Calculated properties

We ran LAK ΔSCF on r2SCAN geometries on an O atom (neighbours Ga at 1.87 Å (which has 4 O), Zn at 2.09 Å (4 O), In at 2.15 Å (5 O), In at 2.27 Å (6 O); 2.25 Å from the defect) at an O vacancy (charge +2; the missing O was bonded to 2 In, 1 Ga and 1 Zn; nearest metals In at 2.0 Å, Zn at 2.1 Å, Ga at 2.3 Å, In at 2.8 Å and In at 2.8 Å) in a-InGaZnO4 obtained at a quenching rate of 3 K ps⁻¹ (remark: not checked against measurements; a learned potential made the glass; includes a lasting rearrangement of the glass; without the cell's charged background, about 0.2 eV higher per unit of positive charge) and found that its O 1s XPS binding energy shift vs. the mean over O atoms in the defect-free film is 0.05 eV.